Simulation summary

We ran rev-vdW-DF2 on CH2NH adsorbed on Ru(10-15) and found that its closest C(ads)–Ru(surf) contact is 2.15 Å, its closest N(ads)–Ru(surf) contact is 2.08 Å, its maximum C-H bond length within the adsorbate is 1.10 Å, its carbon–nitrogen bond length in the adsorbate is 1.39 Å and its nitrogen–hydrogen bond length in the adsorbate is 1.02 Å.
When the gas-phase dissociative electron attachment e⁻ + ZrCl2(OMe)2 → ZrCl2(OMe) + OCH3⁻ is calculated with ωB97M-V//ωB97X-D3(BJ) (remark: not checked against measurements), the minimum energy thermochemically required for the reaction at 0 K is 3.42 eV.
When the initial complex formed by RhCl3 and SiH4 en route to Rh(SiH3)Cl2 and HCl via gas-phase silylation (in the singlet electronic state) is calculated with r2SCAN-D4//ωB97X-D3(BJ) (remark: not checked against measurements; a ground state's spin is unsure), the ΔH(298 K) relative to separated reactants is -89.4 kJ/mol.
We ran rev-vdW-DF2 on O in place of one Pd atom 2.3 Å below the Pd(111) surface (O relaxes off the site) and found that its Δz of O from the topmost clean-surface atoms (positive outward) is -0.79 Å, its off-center displacement of O is 1.47 Å, its minimum O–Pd interatomic distance is 1.93 Å, its q_Bader(O) is -0.66 e and its maximum host-atom displacement is 0.16 Å.
We ran LDA on r2SCAN geometries on shear displacement of 1/2[1-10] across the (110) slip plane in MgO (Fm-3m) (stretched by 3% perpendicular to the plane, with the work term for that constant stress included) (remark: not checked against measurements) and found that its γ_usf with in-plane atomic positions held fixed and relaxation along the plane normal is 839 mJ/m².
We ran rev-vdW-DF2 on SiOC(CH3)(CHC(CH3)(O)) adsorbed on Ni/Si-terminated NiSi(010) (axes b < a < c) (remark: some starts fell apart, so it may be short-lived) and found that its oxygen–silicon bond length in the adsorbate is 1.70 Å.
We ran optB88-vdW//rev-vdW-DF2 on the reaction MoI4(g) + 3 SiH4(g) → MoSi2(s) + SiI4(g) + 6 H2(g) (remark: this method missed its lab check, putting depositions too far uphill) and found that its ZPE-uncorrected reaction energy (electronic energies only) is -2.84 eV, its Gibbs free energy change at 200 °C for gaseous reactants and products each at 1 bar is -4.21 eV, its Gibbs free energy change at 300 °C for gaseous reactants and products each at 1 bar is -4.46 eV and its Gibbs free energy change at 400 °C for gaseous reactants and products each at 1 bar is -4.72 eV.
When an O atom (bonded to 1 Ga and 2 Zn; to 1 In, 1 Ga and 2 Zn without the defect; 3.31 Å from the defect) at an O vacancy (charge 0; the missing O was bonded to 1 In, 1 Ga and 2 Zn; nearest metals Zn at 1.6 Å, Zn at 1.7 Å, In at 2.1 Å, Ga at 2.9 Å and Ga at 3.7 Å) in amorphous oxide with a metal composition of In:Ga:Zn = 1:1:2 is calculated with DFT (r2SCAN) (remark: not checked against measurements; a learned potential made the glass; includes a lasting rearrangement of the glass; with the core hole its sign may differ), the ΔE_B(O 1s, initial state) with respect to the pristine-film O average is 0.03 eV and the initial-state O 1s core-level binding energy shift relative to the same atom in the defect-free structure is -0.07 eV.
We ran r2SCAN-D4/SMD//B3LYP-D4 with 12 explicit outer waters on the aqueous equilibrium [Ti(OH)4(H2O)2] + C3H4O4 ⇌ [TiO(C3H2O4)(H2O)3] + 2 H2O (ligand, in any protonation state: malonate) (remark: not checked against measurements, and ωB97M-V/SMD's mean absolute error on binding constants is 1.8 log units) and found that its common logarithm of the reaction equilibrium constant at 25 °C is 9.4.
When a single gas-phase pair of neutral Li and Ar atoms (lowest-lying state found, measured from the free-atom dissociation limit) is calculated with scalar-relativistic MP2 (remark: not checked against measurements), the pair interaction energy at an interatomic distance of 3.25 Å is 0.063 eV.
When the complex formed by interstitial H and interstitial H in beta-Si3N4 (charge 0, C3h symmetry, local vibrational mode: the only one, mainly a stretch of H-H) is calculated with RPBE at r2SCAN's lattice, the mode frequency (harmonic) is 4431 1/cm.
When the reaction Cl* + PH3 → PH2* + HCl on silicon (100) surface, 2×1 dimer reconstruction, with one chlorine atom on each dimer atom (surface cell area 1.18 nm², p = 10 Pa) is calculated with transition-state theory on ωB97M-V//r2SCAN+rVV10 (remark: r2SCAN+rVV10 missed its lab check on sticking probabilities), the common logarithm of the net per-site reaction rate in s⁻¹ at 150 °C, competition from other reactions ignored is -10.5, the common logarithm of the net per-site reaction rate in s⁻¹ at 250 °C, competition from other reactions ignored is -8.3, the common logarithm of the net per-site reaction rate in s⁻¹ at 350 °C, competition from other reactions ignored is -6.8 and the common logarithm of the net per-site reaction rate in s⁻¹ at 450 °C, competition from other reactions ignored is -5.7.
When the reaction Al(CH3)3Cl* → Al(CH3)3* + Cl* on Al/Sc-terminated Al3Sc(111) is calculated with harmonic transition-state theory on rev-vdW-DF2 (remark: this method missed its lab check on barriers; an adsorbate has partly split; the path may rise further; only an estimate, as no saddle converged), the log₁₀ of the forward rate constant k_f (s⁻¹) at 200 °C is 10.8, the log₁₀ of the forward rate constant k_f (s⁻¹) at 300 °C is 11.0 and the log₁₀ of the forward rate constant k_f (s⁻¹) at 400 °C is 11.1.
When ScPd (Pm-3m) is calculated with r2SCAN + SOC + Boltzmann transport (remark: the same calculation in r2SCAN missed its lab check), the phonon-limited electron mean free path at 295 K, calculated as ρλ divided by the phonon-limited resistivity is 7.51 nm and the current-weighted electron mean free path at 295 K is 7.87 nm.
When Ta6 on S-deficient monolayer MoS2 (freestanding, one S vacancy per 16 top S sites) is calculated with r2SCAN+rVV10 (remark: this method missed its lab check; reactions weren't searched for, so a lower one may exist), the energy of the surface-bond-breaking configuration relative to the lowest-energy intact configuration is -1.57 eV.
When the aqueous oxidation of the Si-H bond of Si(OSiH3)3-H (a cluster model of silicon's native oxide) by H2O2 with F⁻ (multi-step oxidation pathway, 3 extra explicit waters, 1 mol L⁻¹ pre-associated etchant) is calculated with ωB97M-V/SMD//B3LYP-D4 (remark: this method missed its lab check), the reactant-complex free energy at 25 °C, referenced to the free reactants is 31.8 kJ/mol, the ΔG‡(TS1) vs. separated reactants (Si–O formation + H transfer, 25 °C) is 57.2 kJ/mol, the free energy of the adduct intermediate relative to the isolated reactants at 25 °C is 49.1 kJ/mol and the product-complex free energy at 25 °C, referenced to the free reactants is -427.1 kJ/mol.
When the reaction [C5H7O2]* + Hf(NMe2)4 → NMe2* + [C5H7O2]Hf(NMe2)3* (Hf(NMe2)4 = tetrakis(dimethylamido)hafnium) at a full inhibitor layer of acetylacetone (enol) (bound by Hacac → C5H7O2* + ½ H2; 2.7 per nm²) on clean cobalt (0001) surface (A = 1.47 nm² per cell) is calculated with rev-vdW-DF2//r2SCAN+rVV10 (remark: not checked against measurements; other bonds change too), the ΔE_rxn (separated reactants → adsorbed products) is 0.91 eV.
We ran r2SCAN+rVV10 on the polar Pca2₁ phase of ZrO2 with 12.5 cat.% Ga and compensating vacancies on 3.12% of O sites (film orientation (111), +2% biaxial strain, Zr28Ga4O62 simulation cell, one quasi-random structure) (remark: the polar phase is strongly distorted) and found that its mass density is 5.783 g/cc and its effective polar phonon frequency is 262 1/cm.
When an O atom (bonded to 3 In and 1 Zn at 1.92 to 2.32 Å) in am-InGaZnO4 (quenched structure 2, no defects) is calculated with DFT (r2SCAN) (remark: such values missed their lab check; a learned potential made the glass), the ¹⁷O NMR quadrupolar coupling parameter C_Q is 4.89 MHz and the asymmetry η_Q of the quadrupole coupling tensor is 0.34.
We ran rev-vdW-DF2 on the band of the C-H stretch of CH bonded to two C and Hf (5 modes per cell) at the reacting site after the step O-H* + HfCp(NMe2)3 → O-Hf(C5H5)(NMe2)2* + HNMe2 on α-cristobalite SiO2(101) with 4.9 single silanols per nm² (1.6 nm² cell) (remark: the product may have lower forms) and found that its mean bond distance of the stretching bonds is 1.089 Å.
We ran hybrid DFT (HSE06) on a Si atom (bonded to 1 O at 1.67 Å, 1 H at 1.73 Å, 1 N at 1.75 Å and 2 Si at 2.36 to 2.41 Å; bonded to the added H; 0.8 Å into the Si from the interface) at interstitial H (charge -1; 1.9 Å into the Si from the interface) in a stack of Si4O5N2 on Si(001) (remark: one small model of the interface) and found that its q_IAO(Si) in the ground state is 0.91 e.
We ran DFT (r2SCAN) on the metal-to-metal interface of bcc W(110) with an interfacial B dose of 3.5 × 10¹⁴ at/cm² (stacking from bottom to top, close-packed rows parallel) (remark: this method missed its lab check; an idealized interface) and found that its smallest work of separation among the possible fracture planes is 6.37 J/m2.
We ran r2SCAN+rVV10 on rutile TiO2 with 2 Ga for Ti and 1 O vacancy in 8 formula units (lowest arrangement found, (001) film at 0% biaxial strain, space group Cm, the ideal rutile cell's axes a ≤ b) (remark: this method missed its lab check; functionals disagree on whether it's polar; r2SCAN+rVV10 missed a lab check of how strain shifts anatase's soft mode; undoped rutile TiO2 comes out much too soft) and found that its wavenumber of the soft transverse optical phonon polarised along a is 20 1/cm, its soft-mode frequency along the b axis is 20 1/cm, its soft-mode frequency ω_s in the c direction is 138 1/cm, its a-axis soft-mode contribution normalized to the a-axis ionic dielectric constant is 0.75, its fraction of the b-axis ionic permittivity due to the soft mode is 0.75 and its fraction of the c-axis ionic permittivity due to the soft mode is 0.22.
We ran one-shot HSE06 on r2SCAN+rVV10 orbitals and geometries on a slab model of the orthorhombic Pca21 HfO2 (100) surface (free-standing, 4 cation layers) (polar axis [001], H2O-covered surfaces (2 H2O/25 Å² each)) (remark: the same calculation in r2SCAN+rVV10 missed its lab check) and found that its E_surf (mean of both faces, relative to the crystal and free H2O at 0 K) is 0.04 J/m2 and its energy of adsorption on the initially bare film, per H2O (negative when energetically favoured) is -1.141 eV.